RPBE at r²SCAN's lattice predicts that interstitial N in monoclinic HfO2 (P21/c) (charge +2, C1 symmetry, local vibrational mode: the highest of 2) (remark: its lab check passed, but had no case like this) has a harmonic wavenumber of 1058 cm-1. LAK ΔSCF on r²SCAN geometries gives the nearest metal to an H on metal at interstitial H (charge -1) in low-density a-InGaZnO4 model with ρ = 5.24 g·cm⁻³ (remark: not checked against measurements; a learned potential made the glass; some sites aren't minima in HSE06; some sites include a lasting rearrangement of the glass; most sites probably have a lower form) a scatter (1σ) of the core-level Zn 2p binding-energy shift (over 12 sites where that is Zn) of 0.34 eV. DD-r²SCAN gives Fe on In's site in bixbyite In2O3 (Ia-3) (on the In site with 6 O neighbours at a mean 2.19 Å, net spin 4 μB at charge +1 and 5 μB at charge 0) (remark: the host also self-traps holes; such values missed their lab check) a vertical emission energy if radiative (hole capture at charge 0) of 0.19 eV and a vertical photoionization energy (hole release from charge +1) of 1.98 eV. RPBE at r²SCAN's lattice gives a N-on-O substitution in monoclinic ZrO2 (charge -1, at a 4-fold site of O, C1 symmetry) a mean distance from N to 4 Zr neighbours (for the defect's N) of 2.152 Å. transition-state theory on optB88-vdW//r²SCAN+rVV10 gives the reaction [C4H12NSi]* + Ru(dmbd)(CO)3 → [C4H12NSi]Ru(dmbd)(CO)2* + CO (Ru(dmbd)(CO)3 = tricarbonyl(2,3-dimethylbutadiene)ruthenium) at a full inhibitor layer of bis(dimethylamino)dimethylsilane (bound by SiMe2(NMe2)2 + H* → SiC4H12N* + C2H7N; 2.1 per nm²) on non-crystalline SiO2 with 4.1 surface OH groups per square nanometer (1.45 nm² cell, gas at 10 Pa) (remark: not checked against measurements; an unconfirmed saddle; one patch of a glass that a learned potential made; the slab has a lower form; with estimated vibrations) a Arrhenius activation energy of the reaction from the adsorbed state (250 °C) of 1.90 eV, a log10 of the rate constant of the reaction from the adsorbed state in s⁻¹ (250 °C) of -7.3, a log10 of the reverse rate constant in s⁻¹ (250 °C) of 7.2 and a log10 of the reaction probability per collision (250 °C) of -17.0. RPBE predicts that O segregant at the Ti-terminated Rh(111)/TiN(111) coincidence interface (one solute atom per 1.00 nm², matched at 16:13 surface cells, rotated by 13.9°, TiN strained by -0.4% and -0.4%) (remark: the same calculation in r2SCAN missed its lab check; an idealized interface, with no sites tried inside the TiN; the conductor would break within itself first) has a Rice-Wang change in the work of separation per solute atom (negative if embrittling) (solute on the TiN fracture surface) of -3.86 eV. r²SCAN+rVV10 gives C2H4 adsorbed on bare W(110) (coverage 0.88 per nm², intact) a shortest bond from adsorbate C to surface W of 2.17 Å, a shortest bond from adsorbate H to surface W of 2.00 Å, a largest change in C-C bond length on adsorption of 0.189 Å and a largest change in C-H bond length on adsorption of 0.075 Å. harmonic transition-state theory on r²SCAN+rVV10//rev-vdW-DF2 predicts that the reaction CHCHC* → CHC* + CH* on Mo(321) (remark: the same calculation in rev-vdW-DF2 missed its lab check on barriers) has a log10 of the forward rate constant in s⁻¹ (200 °C) of 3.9, a log10 of the forward rate constant in s⁻¹ (300 °C) of 5.5, a log10 of the forward rate constant in s⁻¹ (400 °C) of 6.7 and a log10 of the backward rate constant in s⁻¹ (300 °C, per site at unit coverages) of 0.6. transition-state theory on r²SCAN+rVV10 gives tetrakis(dimethylamido)hafnium adsorbed on a full inhibitor layer of ethanol (bound by EtOH → C2H5O* + ½ H2; 4.7 per nm²) on bare Cu(111) slab (1.48 nm² cell, gas at 10 Pa) (remark: not checked against measurements; with estimated vibrations) a log10 of the equilibrium fractional coverage by the intact molecule, ignoring reactions (250 °C) of -9.9. transition-state theory on rev-vdW-DF2//r²SCAN+rVV10 gives butanethiol adsorbed on amorphous MoO3 with an OH density of 4.1 nm⁻², as a model of native Mo oxide (1.46 nm² cell, gas at 10 Pa) (remark: not checked against measurements; one patch of a glass that a learned potential made) a log10 of the equilibrium fractional coverage by the intact molecule, ignoring reactions (250 °C) of -6.6. rev-vdW-DF2 predicts that the reaction Ni(CO)4(gas) + 2 SiH4(gas) ⟶ NiSi2(solid) + 4 CO(gas) + 4 H2(gas) (remark: this method missed its lab check, putting depositions too far uphill) has an electronic reaction energy of 1.41 eV, a reaction free energy with each gas at 1 bar (200 °C) of -1.78 eV, a reaction free energy with each gas at 1 bar (300 °C) of -2.38 eV and a reaction free energy with each gas at 1 bar (400 °C) of -2.99 eV. transition-state theory on rev-vdW-DF2//r²SCAN+rVV10 predicts that the reaction RuCp2 → C10H9Ru* + H* (by C-H scission; RuCp2 = bis(cyclopentadienyl)ruthenium) at a full inhibitor layer of (dimethylamino)trimethylsilane (bound by SiMe3(NMe2) → SiC5H14N* + ½ H2; 1.9 per nm²) on bare Ru(0001) (1.57 nm² cell, gas at 10 Pa) (remark: not checked against measurements; an unconfirmed saddle; the inhibitors move aside, over an unknown barrier; with estimated vibrations) has a log10 of the rate constant of the reaction from the adsorbed state in s⁻¹ (250 °C) of 10.3, a log10 of the reverse rate constant in s⁻¹ (250 °C) of 5.4 and a log10 of the reaction probability per collision (250 °C) of -2.5. ωB97M-V//ωB97X-D3(BJ) predicts that removal of one neutral hydrogen atom from gaseous Si2H5Cl⁻ to leave SiH3SiHCl⁻ (parent molecule: chlorodisilane) (remark: not checked against measurements) has a dissociation energy at 0 K of 1.69 eV. r²SCAN ΔSCF on r²SCAN+rVV10 geometries predicts that a surface Ir atom (bonded to 9 Ir, and to I and Ti of the adsorbate; 0.1 Å above the adsorbate-free surface's top heavy atom; one of 2 alike) beside reacted TiI4 (split into I2Ti (on Ir) and 2 × I (on Ir)) on Ir(111) (clean surface) (coverage 0.98 per nm²) (remark: its lab check passed, but had no case like this; other products may be lower) has a core-level Ir 4f7/2 binding energy (from the Fermi level, calibrated to one measured line) of 60.49 eV, a core-level Ir 4f7/2 binding-energy shift (relative to the substrate's own line) of -0.32 eV, an initial-state part of the Ir 4f7/2 shift (relative to the substrate's own line) of -0.36 eV and a final-state (screening) part of the Ir 4f7/2 shift (relative to the substrate's own line) of 0.04 eV. CCSD(T)//ωB97X-D3(BJ) predicts that the gas-phase reaction Al(CH3)3 + SiH(OSiH3)3 → AlH(CH3)2 + Si(CH3)(OSiH3)3 (second reactant: a molecular model of a hydride; surface modeled: silica) (remark: not checked against measurements) has a reaction enthalpy at 298 K of -12.8 kJ/mol. DFT (r2SCAN) predicts that wurtzite AlN co-doped with Ca (8.33% of cation sites) and Hf (8.33% of cation sites) ((0001) film at -2% biaxial strain, one quasi-random Al40Ca4Hf4N48 cell) (remark: not checked against measurements) has a static permittivity perpendicular to c (at fixed strain) of 8.51 and a static permittivity along c (at fixed strain) of 10.50. rev-vdW-DF2 gives BuSH adsorbed on bare C54-TiSi2(001) (coverage 0.64 per nm², intact) (remark: the thin slab distorts; the surface is metastable, as it has a lower form) a shortest bond from adsorbate S to surface Ti of 2.56 Å. B2GP-PLYP-D3(BJ)//ωB97X-D3(BJ) predicts that the gas-phase dissociative electron attachment e⁻ + AlMe2Br → AlMe2 + Br⁻ (remark: not checked against measurements) has a thermochemical threshold energy at 0 K of 1.31 eV. ωB97M-V//PBE0-D3(BJ) predicts that the gas-phase reaction Sb(OEt)3 + H2O → Sb(OH)(OEt)2 + EtOH (remark: not checked against measurements; the barrier from the reactants' complex may be much higher) has an activation enthalpy at 298 K (one step, from separated reactants) of 39.1 kJ/mol, a Gibbs energy of activation at 298 K and 1 bar (one step, from separated reactants) of 89 kJ/mol, a Gibbs energy of activation at 500 K and 1 bar (one step, from separated reactants) of 123 kJ/mol and a Gibbs energy of activation at 700 K and 1 bar (one step, from separated reactants) of 156 kJ/mol. PBEsol on rescaled r²SCAN geometries (VASP) predicts that Al substituting for Si at an intrinsic stacking fault (ISF) on (111) in Si (Fd-3m) (charge -1, relative to its site in the bulk) (remark: not checked against measurements) has a site energy (0.4 Å from the fault's middle, in hexagonal stacking) of -0.050 eV and a site energy (2.8 Å from the fault's middle, in hexagonal stacking) of -0.036 eV. RPBE ΔSCF on r²SCAN+rVV10 geometries gives an O atom (bonded to 2 Si of the surface) of reacted N2O (split into N2 (on Co) and O (on Si)) on clean CoSi2(111) with the surface stacking sequence Si/Co/Si (coverage 0.91 per nm²) (remark: not checked against measurements; other products may be lower) a core-level O 1s binding-energy shift (relative to O bonded to N in gaseous N2O, after adding the adsorbate-free surface's work function) of -6.29 eV. r²SCAN+rVV10 gives the band of the bend of NH bonded to two Si (the lower in wavenumber of 2 such; one mode per cell) at the reacting site before the step N-H* + Hf(NMe2)4 → N-Hf(NMe2)3* + HNMe2 on (0001) face of beta-Si3N4 carrying 6.0 NH2 sites and 6.0 NH sites per nm² (1.5 nm² cell) (remark: such values missed their lab check in r2SCAN+rVV10) a harmonic wavenumber of 779 cm-1. B3LYP-D4/C-PCM predicts that the second transition state in the aqueous cleavage of the Si-N bond of Si(OH)2F-NHSiH3 (a cluster model of silicon nitride) by HF2⁻ (3 further explicit waters, etchant at 1 mol/L, associative path; at this point: 2 H transfers) has a Si-N distance (bond to the leaving group) of 1.815 Å and a magnitude of the imaginary frequency of 1028 cm-1.